{"compound": "perovskite CaTiO3 with 1 V_Ca + 1 V_O per 8 f.u.", "system": "lowest arrangement found, stress-free, space group Pm, pseudocubic axes a ≤ b ≤ c", "method": "LDA", "remark": "the same calculation in r2SCAN+rVV10 missed its lab check; the perovskite cell's tilts and polarity may come from its cation order; functionals give different space groups; the cell is polar, so this may be a frozen ferroelectric's response", "soft-mode share of the ionic permittivity along b": 0.19}
{"compound": "monoclinic HfO2", "space_group": "P21/c", "system": "Nb on Hf's site next to a vacancy of O, charge -2, spin 1/2, on the O site with 4 Hf at a mean 2.20 Å, about C1 symmetry, nucleus: Nb with 6 O at 2.08 to 2.36 Å, part of the defect and with the most spin", "method": "r2SCAN on HSE06 geometries", "remark": "not checked against measurements", "quadrupole coupling eQVzz/h of ⁹³Nb [MHz]": -26.2}
{"compound": "aluminium nitride (AlN)", "system": "O interstitial defect, net spin 1 μB at charge -1 and 0 μB at charge -2, in a metastable form at charge -1", "method": "HSE06", "remark": "one charge is never the lowest (negative U); other motions may carry the capture; such barriers missed their lab check, and real ones can be far lower", "Marcus capture barrier (hole capture at charge -2) [eV]": 0.22}
{"compound": "β-gallia", "space_group": "C2/m, monoclinic", "system": "O vacancy next to Li substituting for Ga, on the Ga site with 4 O neighbours at a mean 1.84 Å and the O site with 3 Ga neighbours at a mean 1.91 Å, net spin 2 μB at charge +2 and 1 μB at charge +1", "method": "r2SCAN + one-dimensional multiphonon theory with HSE06 coupling", "remark": "one charge would lose its carrier to a band; the host also self-traps holes; from an extrapolated curve; the repulsion is overstated; such values missed their lab check badly, and real capture can be far faster", "direct multiphonon capture cross-section at 300 K (hole capture at charge +1) [cm²]": 6.5e-24}
{"compound": "otherwise H-terminated Si(110)", "system": "band of the Si-H stretch of SiH bonded to three Si (4 modes per cell) beside the reacting site before the step SnCl4(g) → SnCl3* + Cl* (at two bonded surface atoms (bare Si and bare Si)), 1.3 nm² cell", "method": "r2SCAN+rVV10", "harmonic wavenumber (intensity-weighted mean) [cm-1]": 2141, "anharmonic wavenumber (Morse estimate) [cm-1]": 2060, "harmonic wavenumber with D in place of H [cm-1]": 1539}
{"compound": "gas-phase reaction ZrCl4 + CH3SH → Zr(CH3S)Cl3 + HCl", "method": "PBE0-D3(BJ)//ωB97X-D3(BJ)", "remark": "the same calculation in ωB97M-V missed its lab check on transition metals' reaction enthalpies", "reaction enthalpy at 298 K [kJ/mol]": 57.2}
{"compound": "amorphous InGaZnO4 surface at a coverage of 6.9 OH per nm²", "system": "N atom (bonded to 2 C and Ga, and to Ga of the surface) of intact adsorbed Ga(NMe2)3, coverage 0.86 per nm²", "method": "r2SCAN ΔSCF on r2SCAN+rVV10 geometries", "remark": "its lab check passed, but had no case like this; one small patch, and a learned potential made the glass; the surface is metastable, as it has a lower form; a bond of the surface opens", "core-level N 1s binding energy (from the vacuum level of the adsorbate-free surface, calibrated to one measured line) [eV]": 404.10}
{"compound": "(101)-oriented α-cristobalite SiO2 with 4.9 single surface silanol groups per square nanometer", "system": "etch step (*NH)2(*O)SiF + HF(g) + HF(g) → (*NH)2SiF2 + *OH + HF(g) (HF breaking the Si-O back bond, with a second HF as the proton's relay; NH in place of two of the site's O neighbours), 1.63 nm² cell", "method": "HSE06-D3(BJ)//r2SCAN+rVV10 with a ωB97M-V cluster correction", "remark": "not checked against measurements", "co-adsorption energy of both molecules before reaction (negative if bound) [eV]": -1.32, "reaction energy (from the separated reactants to the separated products) [eV]": -0.01, "reaction energy (from the separated reactants to the adsorbed products, before desorption) [eV]": -0.49}
{"compound": "amorphous mixed oxide of indium, gallium and zinc in the atomic proportions 1:2:1", "system": "O atom (bonded to 1 In, 2 Ga and 1 Zn; 3.84 Å from the defect) at an O vacancy (charge +2; the missing O was bonded to 1 In and 2 Zn; nearest metals Zn at 2.0 Å, In at 2.0 Å, Zn at 2.1 Å, Ga at 3.5 Å and In at 3.7 Å)", "method": "LAK on r2SCAN geometries", "remark": "such values missed their lab check; a learned potential made the glass; includes a lasting rearrangement of the glass", "quadrupole coupling C_Q of ¹⁷O [MHz]": -2.51}
{"compound": "intermediate in the aqueous cleavage of the Si-C bond of Si(OH)3-CH3 (a cluster model of a low-k organosilicate) by HF", "system": "no further explicit waters, etchant at 1 mol/L, associative path; at this point: adduct", "method": "B3LYP-D4/C-PCM", "Si-C distance (bond to the leaving group) [Å]": 1.862, "Si-F distance (new bond) [Å]": 1.730, "angle between the new bond and the bond to the leaving group [degrees]": 94}
{"compound": "the aqueous cleavage of the In-O bond of InF2(H2O)-OIn(OH)2(H2O) (a cluster model of In2O3) by H2O2 (keeping its O-O bond)", "system": "3 further explicit waters, etchant at 1 mol/L, a path on which the metal first binds the new group", "method": "ωB97M-V/C-PCM//B3LYP-D4", "remark": "this method missed its lab check; the change with temperature is unreliable; a structure keeps a stray imaginary mode; the metal has fewer neighbors than in many solids, so may react far more easily than its film; the metal may hold too few waters; ωB97M-V's barriers on metals are below measured ones; forms with a further bridge, which can be much lower, were left out", "log10 of the Eyring rate per bond in s⁻¹ (80 °C, 1 mol/L of etchant)": 7.3}
{"compound": "adsorbed H2 on the rhodium (211) surface already bearing 2.2 methylcyclopentadienyl groups per square nanometer", "system": "1.78 nm² cell", "method": "optB88-vdW//rev-vdW-DF2", "remark": "the same calculation in rev-vdW-DF2 missed its lab check on clean surfaces; an adsorbed state may be short-lived; it may split as it lands; the clean surface's cell may differ in width", "change in adsorption energy from the clean surface (positive if weaker) [eV]": 0.17}
{"compound": "an O vacancy near the interface of HfO2 on Ge(001)", "system": "0.4 Å into the amorphous HfO2 from interface 1, the upper (001) face of Ge against HfO2", "method": "HSE06", "remark": "one site in one model; one charge is only metastable; a nearby site is lower; a lower state of another sort isn't counted; includes a wider rearrangement of the stack; a lower structure may be missing; a broken-symmetry spin state; this method missed its lab check", "transition level above valence band of Ge (+2/0) [eV]": -0.15}
{"compound": "4H-carborundum", "system": "Be substituting for C, 4H polytype, charge +2, on the C site with 4 Si at 1.89 Å, atom: Be with 3 C at 1.83 to 1.84 Å and 6 Si at 2.20 to 2.44 Å, part of the defect", "method": "PBEsol ΔSCF on r2SCAN geometries", "remark": "such values missed their lab check, which had only other elements", "core-level Be 1s binding-energy shift (relative to Be on Si's site at charge -2) [eV]": 3.50}
{"compound": "beta-trisilicon tetranitride", "system": "O substituting for N next to B substituting for Si, on the N site with 3 Si neighbours at a mean 1.74 Å, net spin 1 μB at charge -1 and 0 μB at charge -2, in a metastable form at charge -1", "method": "r2SCAN + one-dimensional multiphonon theory with HSE06 coupling", "remark": "one charge is never the lowest (negative U); the pair isn't bound at some charges; from an extrapolated curve; other routes probably dominate; such values missed their lab check badly, and real capture can be far faster", "direct multiphonon capture cross-section at 300 K (hole capture at charge -2) [cm²]": 5.4e-18}
{"compound": "AlP (F-43m) with Te on 3.12% of the P sites (7.6×10²⁰ cm⁻³)", "system": "periodic array of neutral dopants, at the undoped r2SCAN lattice, no spin-orbit coupling", "method": "r2SCAN", "remark": "not checked against measurements", "dopant scattering potential for electrons (rms matrix element times cell volume, between states 1.15 Å⁻¹ apart and 0.00 eV from the band edge) [eV Å³]": 92}
{"compound": "ordinary Si-Si bond with an additional chlorine atom close to the interface between SiO2 and Si0.75Ge0.25(001) coherently strained to Si", "system": "1.6 Å into the Si0.75Ge0.25 from interface 1", "method": "r2SCAN", "remark": "one site in one model; the passivant doesn't stay bonded at the defect; its depth differs with its charge; not checked against measurements", "binding energy (positive if bound) relative to a free Cl atom (Fermi level at mid-gap of Si0.75Ge0.25) [eV]": 1.87, "binding energy (positive if bound) relative to a free Cl atom (Fermi level at the CBM of Si0.75Ge0.25) [eV]": 2.15}
{"compound": "corundum (aluminium oxide)", "system": "W interstitial defect, net spin 1 μB at charge +3 and 2 μB at charge +2, in a metastable form at charge +3", "method": "HISS", "remark": "one charge is never the lowest (negative U); the same atoms are lower as another defect", "mass-weighted displacement ΔQ between the charge states (+3/+2) [amu^½ Å]": 0.99, "largest displacement of an atom between the charge states (+3/+2) [Å]": 0.10}
{"compound": "bare Mo(110) surface", "system": "band of the up-and-down vibration of H bonded to three Mo (mixed with the in-plane vibration of H bonded to three Mo; one mode per cell) at the reacting site after the step OH* → O* + H* (earlier: OH is adsorbed alone), 1.1 nm² cell", "method": "rev-vdW-DF2", "remark": "not checked against measurements; the product may have lower forms", "infrared intensity (per cell, field normal to the surface) [km/mol]": 0.8}
{"compound": "extra Si atom at an interstitial site near the SiO2/Si3N4 interface", "system": "2.4 Å into the amorphous Si3N4 from interface 1, bonded to 2 N + 1 O + 1 Si at charge +2, bonded to 2 N + 1 Si at charge -2", "method": "r2SCAN", "remark": "one site in one model; shallow levels aren't counted; includes a wider rearrangement of the stack; the defect moves or rebonds away from this site; its depth differs with its charge", "stable charge with the Fermi level at the VBM of amorphous Si3N4 [e]": 2, "stable charge with the Fermi level at the CBM of amorphous Si3N4 [e]": -2}
{"compound": "H2* → 2 H* on the (110) facet of NiAl, Al/Ni-terminated and precovered with 14.9 H per nm²", "system": "0.94 nm² cell", "method": "r2SCAN+rVV10//rev-vdW-DF2", "remark": "the same calculation in rev-vdW-DF2 missed its lab check on clean surfaces' barriers; the layer rearranges into a higher form than its reference, and a lower one may exist; DFT didn't follow the whole path", "reverse activation barrier from the separately adsorbed products [eV]": 0.71}
{"compound": "O_i near a-Al2O3 on β-Ga2O3(-201)", "system": "0.7 Å into the β-Ga2O3 from interface 1, bonded to 3 Ga at charge +1, bonded to 3 Ga at charge -2", "method": "TASK", "remark": "one site in one model; a metastable level in HSE06; the defect moves or rebonds away from this site; its depth differs with its charge; the same calculation in HSE06 missed its lab check", "transition level above valence band of β-Ga2O3 (0/-1) [eV]": 2.68}
{"compound": "amorphous In-Ga-Zn oxide (In:Ga:Zn = 3:2:1)", "system": "Ga atom (neighbours O at 1.83, 1.83 and 1.84 Å; H at 1.57 Å; nearest metal Ga at 2.96 Å; 1.57 Å from the defect) at interstitial H (charge -1; as H on metal; nearest metals Ga at 1.6 Å, Zn at 1.8 Å, Ga at 2.9 Å, Ga at 3.2 Å and In at 3.4 Å)", "method": "HSE06 on r2SCAN geometries", "remark": "such values missed their lab check; a learned potential made the glass; usually not the lowest form at this charge", "quadrupole coupling C_Q of ⁷¹Ga [MHz]": -12.1, "field-gradient asymmetry η": 0.77}
{"compound": "reaction cyclo[CH(SiH3)CHCHCHCH]* → (Cp)* + SiH3* on Si-terminated Mo5Si3(110)", "method": "optB88-vdW//rev-vdW-DF2", "remark": "not checked against measurements", "reaction energy (each species adsorbed separately) [eV]": -0.39}
{"compound": "oxygen vacancy (V_O) in the vicinity of the β-Ga2O3(010)/amorphous SiO2 interface", "system": "5.3 Å into the β-Ga2O3 from interface 1, at a site bonded to 3 Ga", "method": "HSE06", "remark": "one site in one model; a metastable level; this method missed its lab check", "transition level above valence band of amorphous SiO2 (+1/0) [eV]": 2.99, "transition level below conduction band of amorphous SiO2 (+1/0) [eV]": 4.48}
{"compound": "amorphous ZrF4", "system": "reaction Zr* + F* + Si(CH3)3(OCH3)(g) → Zr(OCH3)* + SiF(CH3)3(g) at a top Zr atom (originally bonded to 6 F), 1.39 nm² cell", "method": "ωB97M-V//r2SCAN+rVV10", "remark": "not checked against measurements; one site of one small amorphous model", "reaction energy of the ligand's uptake [eV]": -0.50}
{"compound": "wurtzite AlN with Mg on 12.5% of the cation sites and Hf on 12.5% of the cation sites, with the dopants filling adjacent basal planes in turn", "system": "stress-free, Al36Mg6Hf6N48 cell, uniform polarization reversal through the layered hexagonal structure", "method": "HSE06 on r2SCAN+rVV10 geometries", "remark": "not checked against measurements", "switching barrier [meV per formula unit]": 165.4}
{"compound": "amorphous indium-gallium oxide (2:1 In:Ga)", "system": "O atom (bonded to 1 In and 2 Ga; 2.79 Å from the defect) at an O vacancy with one H 2.8 Å away (charge -1; as H on metal; the missing O was bonded to 2 In and 2 Ga; the metals nearest to the vacant site are In at 1.8 Å, Ga at 1.9 Å, In at 2.2 Å, Ga at 2.5 Å and Ga at 3.6 Å)", "method": "HSE06 on r2SCAN geometries", "remark": "such values missed their lab check; a learned potential made the glass; metals trap two of the electrons, and in HSE06 such forms are almost never as stable as charge +1; includes a lasting rearrangement of the glass", "quadrupole coupling C_Q of ¹⁷O [MHz]": 4.58}
{"compound": "rutile titania", "space_group": "P4_2/mnm, tetragonal", "system": "Ir substituting for Ti, charge +1, spin 1, about D2h symmetry, nucleus: Ti with 6 O at 1.88 to 2.05 Å, 3.61 Å from the atom with the most spin, mean of 4 alike", "method": "PBEsol on HSE06 geometries", "remark": "hardly checked against measurements for such a metal", "isotropic ⁴⁷Ti hyperfine coupling a [MHz]": -0.02, "axial ⁴⁷Ti hyperfine coupling b (A∥ = a + 2b) [MHz]": -0.35}
{"compound": "monoclinic ZrO2", "space_group": "P21/c", "system": "Al on Zr's site next to Ga on Zr's site, charge -1, spin 1/2, about C1 symmetry, nucleus: Zr with 7 O at 2.05 to 2.28 Å, 3.44 Å from the atom with the most spin", "method": "PBEsol on HSE06 geometries", "remark": "this charge is never the stable one", "quadrupole coupling eQVzz/h of ⁹¹Zr [MHz]": -25.5, "net spin on the atom (in its Voronoi cell) [electrons]": 0.000}
{"compound": "O vacancy with added H near the interface of amorphous HfO2 on monolayer WS2", "system": "1.1 Å into the amorphous HfO2 from interface 1", "method": "HISS", "remark": "one site in one model; the defect moves or rebonds away from this site; a lower structure may be missing; the passivant doesn't stay bonded at the defect; includes a wider rearrangement of the stack; not checked against measurements", "passivation reaction energy (negative if exothermic) exchanging atoms with H2 molecules (Fermi level at mid-gap of monolayer WS2) [eV]": -0.93}
{"compound": "a-Y2O3", "system": "one He atom, at one cell's bottleneck, in a ring of 3 Y and 3 O atoms, centred 1.77 Å from the nearest atom of the undisturbed glass, closest contact He to O 2.06 Å", "method": "rev-vdW-DF2 on r2SCAN+rVV10 geometries", "remark": "not checked against measurements; a learned potential made the glass; bonds of the glass change; counted from a lower form of the glass", "barrier to permeation (highest point of the easiest path through the glass, relative to the free gas) [eV]": 1.68, "barrier to diffusion (highest point of the easiest path through the glass, relative to the lowest site) [eV]": 1.39}